Calculated properties

1. N$_{3}$SrW (space group No. 1), T/K = 300: DFT (r2SCAN) κ$_{ph}$ 6.9 W/(m·K), isotope-pure lattice thermal conductivity (LTC) 7.0 W/(m·K), lattice thermal conductivity κ$_{L}$ for 100 nm grains 4.7 W/(m·K), phonon thermal diffusivity D$_{ph}$ 3.2 mm²/s, isochoric heat capacity Cv 2.15 MJ/(m³ K), specific-heat-weighted anharmonic phonon linewidth in percent of frequency 1.4
2. YAlO3 (space group R-3c), holes: r²SCAN+SOC Seebeck coefficient S at T = 300 K and doping concentration 1e+18 cm⁻³ 566 μV/K, Seebeck coefficient S at T = 300 K and doping concentration 1e+19 cm⁻³ 371 μV/K, Seebeck coefficient S at T = 300 K and doping concentration 1e+20 cm⁻³ 195 μV/K, Seebeck coefficient S at T = 300 K and doping concentration 1e+21 cm⁻³ 111 μV/K
3. AlLaMoO$_{6}$ (space group No. 149): DFT (r2SCAN) effective e$_{33}$ along the optimum direction 0.06 C m⁻², largest longitudinal piezoelectric modulus d 5.3 pC/N, maximum piezoelectric strain constant in shear 28.1 pC/N, absolute hydrostatic piezoelectric constant d$_{h}$ 0.0 pC/N, highest longitudinal piezoelectric coefficient g 19.2 mV m/N, square of the maximum thickness-mode electromechanical coupling factor 0.0 %
4. BeCdGe$_{2}$P$_{4}$ (space group No. 82): DFT (r2SCAN) electronic dielectric constant 10.4, ionic contribution to the dielectric constant 1.75, real part of the refractive index 3.22, birefringence δ 0.063, sub-gap reflectivity R 0.277, optical polarizability 28.8 Å³ per formula unit
5. Y2Co(SO4)2(TeO3)2 (space group P-1): r²SCAN+U (remark: without LO-TO splitting) top zone-centre optical mode 1162 1/cm
6. Ga$_{2}$P$_{4}$Sr$_{3}$ (space group No. 58), holes: HSE06+SOC Seebeck coefficient S at T = 600 K and doping concentration 1e+18 cm⁻³ 549 μV/K, Seebeck coefficient S at T = 600 K and doping concentration 1e+19 cm⁻³ 352 μV/K, Seebeck coefficient S at T = 600 K and doping concentration 1e+20 cm⁻³ 170 μV/K, Seebeck coefficient S at T = 600 K and doping concentration 1e+21 cm⁻³ 55 μV/K
7. Ba$_{2}$PSbZn (space group No. 11): DFT (r2SCAN) average static dielectric constant 17.8, average polar optical phonon (POP) energy 20 meV, mean energy of the phonon modes ⟨E$_{ph}$⟩ 15 meV
8. Ba2P2TeO9 (space group P-1): DFT (r2SCAN) u$_{rms}$(Te) along a at 298 K 0.080 Å, root mean square displacement (RMSD) of Te along the crystallographic b axis at 298 K 0.084 Å, rms thermal displacement of Te atoms parallel to c at 298 K 0.084 Å, u$_{rms}$(O) along a at 298 K 0.111 Å, root mean square displacement (RMSD) of O along the crystallographic b axis at 298 K 0.111 Å, rms thermal displacement of O atoms parallel to c at 298 K 0.114 Å
9. defect chalcopyrite mercury thiogallate: DFT (r2SCAN) average LO phonon energy 27 meV
10. lithium yttrium tungstate (space group No. 13), holes: HSE06+SOC Seebeck coefficient S at T = 300 K and doping concentration 1e+18 cm⁻³ 662 μV/K, Seebeck coefficient S at T = 300 K and doping concentration 1e+19 cm⁻³ 464 μV/K, Seebeck coefficient S at T = 300 K and doping concentration 1e+20 cm⁻³ 270 μV/K, Seebeck coefficient S at T = 300 K and doping concentration 1e+21 cm⁻³ 110 μV/K
11. LaS$_{3}$Sb (space group No. 14): r²SCAN+rVV10 (remark: without LO-TO splitting) top zone-centre optical mode 364 1/cm
12. Ni$_{2}$O$_{6}$WZn (space group No. 146): r²SCAN+U and HSE06 highest LO frequency of the IR-active modes 831 1/cm